According to r2SCAN, an O atom (neighbours Ga at 1.90 Å (which has 3 O), Zn at 1.97 Å (4 O), In at 2.19 Å (5 O), In at 2.32 Å (5 O); 2.32 Å from the defect) at an O vacancy (charge +1; the missing O was bonded to 1 In, 1 Ga and 2 Zn; nearest metals Ga at 1.6 Å, In at 2.1 Å, Zn at 2.5 Å, Zn at 2.5 Å and Zn at 3.7 Å) in a-InGaZnO4 (cooling rate 3 K/ps) (remark: not checked against measurements; a learned potential made the glass; this form is never the stable one in HSE06) has a contact hyperfine parameter for O-17 of -69.0 MHz, a smallest-magnitude ¹⁷O A-tensor principal component of -58.3 MHz, a ¹⁷O hyperfine principal value (intermediate in magnitude) of -58.6 MHz and a ¹⁷O hyperfine coupling A_zz (largest-magnitude principal value) of -90.1 MHz.